Calculated properties

Hg5S2Se2Te (I-4m2), (100) surface, 8.7 Å film
functional: HSE06
theoretical band gap: 1.2 eV